Simulation summary

Pt2Rh [P-3m1]
functional: PBE
crystal density: 18.06 g/cm3
mean distance to the closest neighbouring atom: 2.743 Å
unit-cell parameter a: 2.778 Å
c-axis length: 6.785 Å
⟨d⟩ from the Rh site to its 12 NNs: 2.760 Å

ordered Mg0.75Zn0.25O [C2/m, monoclinic], C2/m order with 42% unlike pairs
functional: HSE06
calculated bandgap energy: 5.08 eV